With rev-vdW-DF2, we obtain for substitutional Rh on a top-layer Si site of the Ru/Si-terminated CsCl-structure RuSi(110) surface (remark: this method missed its lab check on pure metals) a reaction energy ΔE for host + Rh(s) → Rh-substituted host + Si(s) of 1.86 eV and an E_segr from a like site at 4.2 Å depth to this site (negative if exothermic) of -0.30 eV.

With rev-vdW-DF2//r2SCAN+rVV10, we obtain for the reaction O-H* + ZnEt2 → O-ZnEt* + C2H6 (first ligand exchange) on hydroxylated α-Al2O3(0001) (5.1 terminal OH nm⁻², 5.1 bridging OH nm⁻²) (1.37 nm² supercell) (remark: not checked against measurements) an energy change on reactant adsorption (adsorbed minus separated) of -0.54 eV, an E_rxn (non-interacting reactants to non-interacting products) of -1.65 eV, a reaction energy ΔE at the best site sampled, with reactants and products at infinite separation of -1.73 eV, an energy change on going from infinitely separated reactants to surface-bound products, before any desorb of -1.91 eV and a desorption energy E_des of the gaseous product of 0.27 eV.

With ωB97M-V/C-PCM//B3LYP-D4 with no outer waters, we obtain for the aqueous equilibrium [TaO(OH)3(H2O)2] + C5H9NO2 ⇌ [Ta(C5H9NO2)(OH)5] + H2O (ligand, in any protonation state: L-prolinate) (remark: not checked against measurements, and ωB97M-V/SMD's mean absolute error on binding constants is 9.3 log units) a log Keq at 25 °C of 7.1.

Calculations on the 8-formula-unit BaTiO3 perovskite supercell with 1 La substituted for Ba and 1 Al for Ti (1 SQS cell, unstressed, sp. gr. R3m, apc ≤ bpc ≤ cpc) with DFT (LDA) (remark: not checked against measurements; includes local shifts around the defects) yield an average Ti polar off-centering along a of 0.033 Å, a mean polar displacement Δ_Ti along b of 0.033 Å and an average polar displacement of Ti along c of 0.033 Å.